Relaxed structures from a DFT study of these cases, among others:
- a bilayer of ZrSSe (Se-Zr-S from the bottom) on SnSe2 in AbC AbC stacking; sites lettered from the bottom, anions in capitals, strained to a common lattice
- a bilayer of ZrSSe (Se-Zr-S from the bottom) on SnSe2 in AbC BcA stacking; sites lettered from the bottom, anions in capitals, strained to a common lattice
- a bilayer of ZrSSe (Se-Zr-S from the bottom) on SnSe2 midway between AbC AbC and AbC BcA stacking; sites lettered from the bottom, anions in capitals, strained to a common lattice
- a bilayer of ZrSSe (Se-Zr-S from the bottom) on SnSe2 in AbC CaB stacking; sites lettered from the bottom, anions in capitals, strained to a common lattice
- a bilayer of ZrSSe (Se-Zr-S from the bottom) on SnSe2 sliding from AbC AbC to AbC BcA stacking; sites lettered from the bottom, anions in capitals, strained to a common lattice
- a bilayer of ZrSSe (Se-Zr-S from the bottom) on SnSe2 with its upper layer shifted 1/6 of the cell's long diagonal from AbC CaB stacking; sites lettered from the bottom, anions in capitals, strained to a common lattice
- a bilayer of ZrSSe (Se-Zr-S from the bottom) on SnSe2 with its upper layer shifted 5/12 of the cell's long diagonal from AbC CaB stacking; sites lettered from the bottom, anions in capitals, strained to a common lattice
- a bilayer of ZrSSe (Se-Zr-S from the bottom) on SnSe2 with its upper layer shifted 7/12 of the cell's long diagonal from AbC CaB stacking; sites lettered from the bottom, anions in capitals, strained to a common lattice

They can include metastable forms, forms that only their symmetry keeps from distorting, and reference structures, such as a clean host or a free molecule. Many lattices were held, and may come from another functional.

A free-standing sheet (1 S, 3 Se, 1 Sn and 1 Zr atoms), relaxed in r2SCAN+rVV10:
6
Lattice="3.2676 -1.8866 0 3.2676 1.8866 0 0 0 24" pbc="T T F"
Se 0 0 7.038
Sn 2.178 0 8.632
Se 4.357 0 10.228
Se 4.357 0 13.989
Zr 0 0 15.592
S 2.178 0 16.96

A free-standing sheet (1 S, 3 Se, 1 Sn and 1 Zr atoms), relaxed in r2SCAN+rVV10 with the layers' lateral shift held:
6
Lattice="3.2676 -1.8866 0 3.2676 1.8866 0 0 0 24" pbc="T T F"
Se 0.008 0 7.174
Sn 2.182 0 8.768
Se 4.345 0 10.365
Se 5.45 0 13.853
Zr 1.086 0 15.456
S 3.267 0 16.824

A free-standing sheet (1 S, 3 Se, 1 Sn and 1 Zr atoms), relaxed in r2SCAN+rVV10:
6
Lattice="3.2676 -1.8866 0 3.2676 1.8866 0 0 0 24" pbc="T T F"
Se 0 0 7.365
Sn 2.178 0 8.959
Se 4.357 0 10.554
Se 0 0 13.661
Zr 2.178 0 15.266
S 4.357 0 16.634

A free-standing sheet (1 S, 3 Se, 1 Sn and 1 Zr atoms), relaxed in r2SCAN+rVV10 with the layers' lateral shift held:
6
Lattice="3.2676 -1.8866 0 3.2676 1.8866 0 0 0 24" pbc="T T F"
Se 6.529 0 7.33
Sn 2.175 0 8.924
Se 4.366 0 10.519
Se 0.542 0 13.697
Zr 2.725 0 15.301
S 4.902 0 16.669

A free-standing sheet (1 S, 3 Se, 1 Sn and 1 Zr atoms), relaxed in r2SCAN+rVV10 with the layers' lateral shift held:
6
Lattice="3.2676 -1.8866 0 3.2676 1.8866 0 0 0 24" pbc="T T F"
Se 6.531 0 7.293
Sn 2.176 0 8.887
Se 4.363 0 10.483
Se 1.088 0 13.733
Zr 3.269 0 15.338
S 5.446 0 16.705

A free-standing sheet (1 S, 3 Se, 1 Sn and 1 Zr atoms), relaxed in r2SCAN+rVV10 with the layers' lateral shift held:
6
Lattice="3.2676 -1.8866 0 3.2676 1.8866 0 0 0 24" pbc="T T F"
Se 0 0 7.3
Sn 2.178 0 8.893
Se 4.358 0 10.489
Se 1.635 0 13.727
Zr 3.812 0 15.332
S 5.99 0 16.699

A free-standing sheet (1 S, 3 Se, 1 Sn and 1 Zr atoms), relaxed in r2SCAN+rVV10:
6
Lattice="3.2676 -1.8866 0 3.2676 1.8866 0 0 0 24" pbc="T T F"
Se 0 0 7.32
Sn 2.178 0 8.913
Se 4.357 0 10.509
Se 2.178 0 13.706
Zr 4.357 0 15.312
S 0 0 16.679

A free-standing sheet (1 S, 3 Se, 1 Sn and 1 Zr atoms), relaxed in r2SCAN+rVV10 with the layers' lateral shift held:
6
Lattice="3.2676 -1.8866 0 3.2676 1.8866 0 0 0 24" pbc="T T F"
Se 6.53 0 7.163
Sn 2.176 0 8.757
Se 4.365 0 10.353
Se 3.264 0 13.864
Zr 5.448 0 15.467
S 1.091 0 16.835

A free-standing sheet (1 S, 3 Se, 1 Sn and 1 Zr atoms), relaxed in rev-vdW-DF2:
6
Lattice="3.2667 -1.886 0 3.2667 1.886 0 0 0 24" pbc="T T F"
Se 0 0 7.057
Sn 2.178 0 8.683
Se 4.356 0 10.313
Se 4.356 0 13.952
Zr 0 0 15.572
S 2.178 0 16.941

A free-standing sheet (1 S, 3 Se, 1 Sn and 1 Zr atoms), relaxed in rev-vdW-DF2 with the layers' lateral shift held:
6
Lattice="3.2667 -1.886 0 3.2667 1.886 0 0 0 24" pbc="T T F"
Se 0.011 0 7.195
Sn 2.183 0 8.822
Se 4.339 0 10.452
Se 5.45 0 13.813
Zr 1.085 0 15.434
S 3.266 0 16.803

A free-standing sheet (1 S, 3 Se, 1 Sn and 1 Zr atoms), relaxed in rev-vdW-DF2:
6
Lattice="3.2667 -1.886 0 3.2667 1.886 0 0 0 24" pbc="T T F"
Se 0 0 7.39
Sn 2.178 0 9.015
Se 4.356 0 10.643
Se 0 0 13.618
Zr 2.178 0 15.242
S 4.356 0 16.611

A free-standing sheet (1 S, 3 Se, 1 Sn and 1 Zr atoms), relaxed in rev-vdW-DF2 with the layers' lateral shift held:
6
Lattice="3.2667 -1.886 0 3.2667 1.886 0 0 0 24" pbc="T T F"
Se 6.525 0 7.355
Sn 2.174 0 8.981
Se 4.368 0 10.61
Se 0.542 0 13.653
Zr 2.724 0 15.276
S 4.9 0 16.645

A free-standing sheet (1 S, 3 Se, 1 Sn and 1 Zr atoms), relaxed in rev-vdW-DF2 with the layers' lateral shift held:
6
Lattice="3.2667 -1.886 0 3.2667 1.886 0 0 0 24" pbc="T T F"
Se 6.527 0 7.313
Sn 2.175 0 8.938
Se 4.365 0 10.568
Se 1.088 0 13.695
Zr 3.268 0 15.318
S 5.444 0 16.686

A free-standing sheet (1 S, 3 Se, 1 Sn and 1 Zr atoms), relaxed in rev-vdW-DF2 with the layers' lateral shift held:
6
Lattice="3.2667 -1.886 0 3.2667 1.886 0 0 0 24" pbc="T T F"
Se 6.532 0 7.315
Sn 2.177 0 8.94
Se 4.358 0 10.57
Se 1.634 0 13.693
Zr 3.811 0 15.317
S 5.988 0 16.684

A free-standing sheet (1 S, 3 Se, 1 Sn and 1 Zr atoms), relaxed in rev-vdW-DF2:
6
Lattice="3.2667 -1.886 0 3.2667 1.886 0 0 0 24" pbc="T T F"
Se 0 0 7.335
Sn 2.178 0 8.959
Se 4.356 0 10.589
Se 2.178 0 13.673
Zr 4.356 0 15.298
S 0 0 16.665

A free-standing sheet (1 S, 3 Se, 1 Sn and 1 Zr atoms), relaxed in rev-vdW-DF2 with the layers' lateral shift held:
6
Lattice="3.2667 -1.886 0 3.2667 1.886 0 0 0 24" pbc="T T F"
Se 6.528 0 7.18
Sn 2.175 0 8.806
Se 4.364 0 10.436
Se 3.264 0 13.829
Zr 5.445 0 15.45
S 1.091 0 16.819

A free-standing sheet (1 S, 3 Se, 1 Sn and 1 Zr atoms), relaxed in optB86b-vdW:
6
Lattice="3.2615 -1.883 0 3.2615 1.883 0 0 0 24" pbc="T T F"
Se 0 0 7.054
Sn 2.174 0 8.68
Se 4.349 0 10.31
Se 4.349 0 13.95
Zr 0 0 15.572
S 2.174 0 16.944

A free-standing sheet (1 S, 3 Se, 1 Sn and 1 Zr atoms), relaxed in optB86b-vdW with the layers' lateral shift held:
6
Lattice="3.2615 -1.883 0 3.2615 1.883 0 0 0 24" pbc="T T F"
Se 0.011 0 7.191
Sn 2.179 0 8.817
Se 4.333 0 10.448
Se 5.441 0 13.812
Zr 1.083 0 15.434
S 3.26 0 16.807

A free-standing sheet (1 S, 3 Se, 1 Sn and 1 Zr atoms), relaxed in optB86b-vdW:
6
Lattice="3.2615 -1.883 0 3.2615 1.883 0 0 0 24" pbc="T T F"
Se 0 0 7.383
Sn 2.174 0 9.008
Se 4.349 0 10.636
Se 0 0 13.619
Zr 2.174 0 15.245
S 4.349 0 16.617

A free-standing sheet (1 S, 3 Se, 1 Sn and 1 Zr atoms), relaxed in optB86b-vdW with the layers' lateral shift held:
6
Lattice="3.2615 -1.883 0 3.2615 1.883 0 0 0 24" pbc="T T F"
Se 6.515 0 7.349
Sn 2.17 0 8.975
Se 4.361 0 10.604
Se 0.541 0 13.653
Zr 2.72 0 15.278
S 4.892 0 16.65

A free-standing sheet (1 S, 3 Se, 1 Sn and 1 Zr atoms), relaxed in optB86b-vdW with the layers' lateral shift held:
6
Lattice="3.2615 -1.883 0 3.2615 1.883 0 0 0 24" pbc="T T F"
Se 6.517 0 7.307
Sn 2.172 0 8.932
Se 4.358 0 10.562
Se 1.086 0 13.696
Zr 3.263 0 15.321
S 5.435 0 16.692

A free-standing sheet (1 S, 3 Se, 1 Sn and 1 Zr atoms), relaxed in optB86b-vdW with the layers' lateral shift held:
6
Lattice="3.2615 -1.883 0 3.2615 1.883 0 0 0 24" pbc="T T F"
Se 6.522 0 7.309
Sn 2.174 0 8.934
Se 4.35 0 10.564
Se 1.632 0 13.693
Zr 3.805 0 15.319
S 5.978 0 16.69

A free-standing sheet (1 S, 3 Se, 1 Sn and 1 Zr atoms), relaxed in optB86b-vdW:
6
Lattice="3.2615 -1.883 0 3.2615 1.883 0 0 0 24" pbc="T T F"
Se 0 0 7.329
Sn 2.174 0 8.953
Se 4.349 0 10.583
Se 2.174 0 13.673
Zr 4.349 0 15.301
S 0 0 16.67

A free-standing sheet (1 S, 3 Se, 1 Sn and 1 Zr atoms), relaxed in optB86b-vdW with the layers' lateral shift held:
6
Lattice="3.2615 -1.883 0 3.2615 1.883 0 0 0 24" pbc="T T F"
Se 6.517 0 7.175
Sn 2.172 0 8.801
Se 4.357 0 10.431
Se 3.258 0 13.828
Zr 5.437 0 15.451
S 1.089 0 16.823

A free-standing sheet (1 S, 3 Se, 1 Sn and 1 Zr atoms), relaxed in LDA:
6
Lattice="3.2152 -1.8563 0 3.2152 1.8563 0 0 0 24" pbc="T T F"
Se 0 0 7.146
Sn 2.143 0 8.749
Se 4.287 0 10.358
Se 4.287 0 13.888
Zr 0 0 15.493
S 2.143 0 16.852

A free-standing sheet (1 S, 3 Se, 1 Sn and 1 Zr atoms), relaxed in LDA with the layers' lateral shift held:
6
Lattice="3.2152 -1.8563 0 3.2152 1.8563 0 0 0 24" pbc="T T F"
Se 0.011 0 7.296
Sn 2.148 0 8.899
Se 4.271 0 10.51
Se 5.362 0 13.737
Zr 1.069 0 15.343
S 3.215 0 16.701

A free-standing sheet (1 S, 3 Se, 1 Sn and 1 Zr atoms), relaxed in LDA:
6
Lattice="3.2152 -1.8563 0 3.2152 1.8563 0 0 0 24" pbc="T T F"
Se 0 0 7.508
Sn 2.143 0 9.11
Se 4.287 0 10.718
Se 0 0 13.522
Zr 2.143 0 15.136
S 4.287 0 16.492

A free-standing sheet (1 S, 3 Se, 1 Sn and 1 Zr atoms), relaxed in LDA with the layers' lateral shift held:
6
Lattice="3.2152 -1.8563 0 3.2152 1.8563 0 0 0 24" pbc="T T F"
Se 6.421 0 7.471
Sn 2.139 0 9.074
Se 4.301 0 10.684
Se 0.534 0 13.559
Zr 2.681 0 15.171
S 4.823 0 16.528

A free-standing sheet (1 S, 3 Se, 1 Sn and 1 Zr atoms), relaxed in LDA with the layers' lateral shift held:
6
Lattice="3.2152 -1.8563 0 3.2152 1.8563 0 0 0 24" pbc="T T F"
Se 6.423 0 7.425
Sn 2.14 0 9.028
Se 4.298 0 10.638
Se 1.071 0 13.606
Zr 3.218 0 15.217
S 5.357 0 16.573

A free-standing sheet (1 S, 3 Se, 1 Sn and 1 Zr atoms), relaxed in LDA with the layers' lateral shift held:
6
Lattice="3.2152 -1.8563 0 3.2152 1.8563 0 0 0 24" pbc="T T F"
Se 6.428 0 7.422
Sn 2.143 0 9.024
Se 4.29 0 10.635
Se 1.608 0 13.608
Zr 3.752 0 15.221
S 5.893 0 16.576

A free-standing sheet (1 S, 3 Se, 1 Sn and 1 Zr atoms), relaxed in LDA:
6
Lattice="3.2152 -1.8563 0 3.2152 1.8563 0 0 0 24" pbc="T T F"
Se 0 0 7.444
Sn 2.143 0 9.045
Se 4.287 0 10.656
Se 2.143 0 13.587
Zr 4.287 0 15.2
S 0 0 16.555

A free-standing sheet (1 S, 3 Se, 1 Sn and 1 Zr atoms), relaxed in LDA with the layers' lateral shift held:
6
Lattice="3.2152 -1.8563 0 3.2152 1.8563 0 0 0 24" pbc="T T F"
Se 6.426 0 7.277
Sn 2.141 0 8.88
Se 4.294 0 10.49
Se 3.214 0 13.756
Zr 5.358 0 15.363
S 1.073 0 16.721

A free-standing sheet (1 S, 3 Se, 1 Sn and 1 Zr atoms), relaxed in r2SCAN+rVV10 with the layers' lateral shift held:
6
Lattice="3.2676 -1.8866 0 3.2676 1.8866 0 0 0 24" pbc="T T F"
Se 3.265 1.878 7.246
Sn 2.177 -0.004 8.84
Se 4.362 0.012 10.436
Se 1.088 0.467 13.782
Zr 3.269 0.474 15.386
S 5.445 0.474 16.754
